When an isolated pair of neutral Cl and Tc atoms (lowest electronic state found, classical scattering by the repulsive part of the potential, Cl striking Tc at rest, by laboratory energy) is calculated with scalar-relativistic r2SCAN (remark: not checked against measurements), the nuclear stopping cross-section S<sub>n</sub>(E) at E = 136 eV is 203 eV Å², the nuclear stopping cross-section S<sub>n</sub>(E) at E = 409 eV is 379 eV Å², the nuclear stopping cross-section S<sub>n</sub>(E) at E = 1362 eV is 653 eV Å² and the nuclear stopping cross-section S<sub>n</sub>(E) at E = 4086 eV is 947 eV Å².
We ran scalar-relativistic r2SCAN on a free pair of neutral fluorine and xenon atoms (Xe → F (at rest), vs. E<sub>lab</sub>, classical scattering on the repulsive part of V(r), lowest state found) (remark: not checked against measurements) and found that its nuclear stopping cross-section S<sub>n</sub>(E) at E = 791 eV is 578 eV Å², its nuclear stopping cross-section S<sub>n</sub>(E) at E = 2373 eV is 1070 eV Å², its nuclear stopping cross-section S<sub>n</sub>(E) at E = 7911 eV is 1730 eV Å² and its nuclear stopping cross-section S<sub>n</sub>(E) at E = 23732 eV is 2410 eV Å².
When a free pair of neutral neon and iridium atoms (Ne → Ir (at rest), vs. E<sub>lab</sub>, classical scattering on the repulsive part of V(r), lowest state found) is calculated with scalar-relativistic r2SCAN (remark: not checked against measurements), the nuclear stopping cross-section S<sub>n</sub>(E) at E = 110 eV is 64.1 eV Å², the nuclear stopping cross-section S<sub>n</sub>(E) at E = 331 eV is 117 eV Å², the nuclear stopping cross-section S<sub>n</sub>(E) at E = 1105 eV is 203 eV Å² and the nuclear stopping cross-section S<sub>n</sub>(E) at E = 3315 eV is 304 eV Å².
When a free pair of neutral phosphorus and lanthanum atoms (La → P (at rest), vs. E<sub>lab</sub>, classical scattering on the repulsive part of V(r), lowest state found) is calculated with scalar-relativistic r2SCAN (remark: not checked against measurements), the nuclear stopping cross-section S<sub>n</sub>(E) at E = 548 eV is 749 eV Å², the nuclear stopping cross-section S<sub>n</sub>(E) at E = 1645 eV is 1320 eV Å², the nuclear stopping cross-section S<sub>n</sub>(E) at E = 5485 eV is 2150 eV Å² and the nuclear stopping cross-section S<sub>n</sub>(E) at E = 16454 eV is 3100 eV Å².